DFT results

HSE06 on r2SCAN+rVV10 geometries run on Mg:Hf₀.₅Zr₀.₅O₂ in the antipolar Pbca phase, 3.12 cation% Mg, with compensating V_O on 1.56% of O sites, polar-phase (001) in-plane lattice, ε∥ = +1%, this phase in its lowest-energy epitaxial orientation, single quasirandom Zr₁₆Hf₁₅MgO₆₃ supercell (remark: not checked against measurements) finished: energy difference from the polar Pca2_1 film, E − E_film(Pca2_1) = -9.0 meV per formula unit
HSE06 on r2SCAN+rVV10 geometries run on monoclinic P21/c HfO₂ with 6.25% cation-site Sc doping and 1.56% of O sites vacant for charge compensation, polar-phase (001) in-plane lattice, ε∥ = -1%, this phase in its lowest-energy epitaxial orientation, single quasirandom Hf₃₀Sc₂O₆₃ supercell (remark: not checked against measurements) finished: energy difference from the polar Pca2_1 film, E − E_film(Pca2_1) = -55.1 meV per formula unit
DFT (LDA) run on HfO₂ (polar orthorhombic Pca2₁) doped with La on 6.25% of the cation sublattice and charge-balanced by vacancies on 1.56% of O sites, polar-phase (001) in-plane lattice, ε∥ = -3%, this phase in its lowest-energy epitaxial orientation, single quasirandom Hf₃₀La₂O₆₃ supercell (remark: not checked against measurements) finished: energy difference from the polar Pca2_1 film, E − E_film(Pca2_1) = -58.7 meV per formula unit
r2SCAN+rVV10 run on Ti-doped monoclinic HfO₂ (P21/c) with 12.5% of cation sites substituted, polar-phase (001) in-plane lattice, ε∥ = 0%, this phase in its lowest-energy epitaxial orientation, single quasirandom Hf₂₈Ti₄O₆₄ supercell (remark: not checked against measurements) finished: energy difference from the polar Pca2_1 film, E − E_film(Pca2_1) = -44.4 meV per formula unit
DFT-r2SCAN run on ZrO₂ (polar orthorhombic Pca2₁) doped with Be on 3.12% of the cation sublattice and charge-balanced by vacancies on 1.56% of O sites, polar-phase (111) in-plane lattice, ε∥ = 0%, this phase in its lowest-energy epitaxial orientation, single quasirandom Zr₃₁BeO₆₃ supercell (remark: not checked against measurements) finished: energy difference from the polar Pca2_1 film, E − E_film(Pca2_1) = 0.0 meV per formula unit
DFT-PBEsol run on antipolar orthorhombic (Pbca) HfO2 with Y on 6.25% of the cation sites and compensating vacancies on 1.56% of the O sites, clamped to the polar phase's (111) plane at +3% biaxial strain, in its own lowest orientation, one quasi-random Hf30Y2O63 cell (remark: not checked against measurements) finished: energy difference from the polar Pca2_1 film, E − E_film(Pca2_1) = -2.5 meV per formula unit
DFT-r2SCAN run on Y:HfO₂ in the antipolar Pbca phase, 12.5 cation% Y, with compensating V_O on 3.12% of O sites, polar-phase (111) in-plane lattice, ε∥ = 0%, this phase in its lowest-energy epitaxial orientation, single quasirandom Hf₂₈Y₄O₆₂ supercell (remark: not checked against measurements) finished: energy difference from the polar Pca2_1 film, E − E_film(Pca2_1) = -4.6 meV per formula unit
DFT-PBEsol run on monoclinic (P21/c) Hf0.5Zr0.5O2 with Lu on 6.25% of the cation sites and compensating vacancies on 1.56% of the O sites, clamped to the polar phase's (001) plane at 0% biaxial strain, in its own lowest orientation, one quasi-random Hf15Zr15Lu2O63 cell (remark: not checked against measurements) finished: energy difference from the polar Pca2_1 film, E − E_film(Pca2_1) = -42.0 meV per formula unit
DFT-r2SCAN run on Sn-doped monoclinic HfO₂ (P21/c) with 6.25% of cation sites substituted, polar-phase (111) in-plane lattice, ε∥ = -2%, this phase in its lowest-energy epitaxial orientation, single quasirandom Hf₃₀Sn₂O₆₄ supercell (remark: not checked against measurements; the monoclinic phase is strongly distorted) finished: energy difference from the polar Pca2_1 film, E − E_film(Pca2_1) = -19.1 meV per formula unit
DFT-PBEsol run on non-polar orthorhombic (Pbcn) HfO2 with Al on 12.5% of the cation sites and compensating vacancies on 3.12% of the O sites, clamped to the polar phase's (001) plane at 0% biaxial strain, in its own lowest orientation, one quasi-random Hf28Al4O62 cell (remark: not checked against measurements; a more distorted form of the stress-free polar phase is lower) finished: energy difference from the polar Pca2_1 film, E − E_film(Pca2_1) = 32.5 meV per formula unit
DFT (LDA) run on Be:Hf₀.₅Zr₀.₅O₂ in the antipolar Pbca phase, 3.12 cation% Be, with compensating V_O on 1.56% of O sites, polar-phase (001) in-plane lattice, ε∥ = -2%, this phase in its lowest-energy epitaxial orientation, single quasirandom Zr₁₆Hf₁₅BeO₆₃ supercell (remark: not checked against measurements) finished: energy difference from the polar Pca2_1 film, E − E_film(Pca2_1) = -39.3 meV per formula unit
HSE06 on r2SCAN+rVV10 geometries run on monoclinic P21/c HfO₂ with 6.25% cation-site Ca doping and 3.12% of O sites vacant for charge compensation, polar-phase (001) in-plane lattice, ε∥ = -2%, this phase in its lowest-energy epitaxial orientation, single quasirandom Hf₃₀Ca₂O₆₂ supercell (remark: not checked against measurements) finished: energy difference from the polar Pca2_1 film, E − E_film(Pca2_1) = -31.3 meV per formula unit
DFT (LDA) run on antipolar orthorhombic (Pbca) ZrO₂ co-doped with 6.25 cat.% La and 6.25 cat.% Ta, polar-phase (001) in-plane lattice, ε∥ = 0%, this phase in its lowest-energy epitaxial orientation, single quasirandom Zr₂₈La₂Ta₂O₆₄ supercell (remark: not checked against measurements) finished: energy difference from the polar Pca2_1 film, E − E_film(Pca2_1) = -12.9 meV per formula unit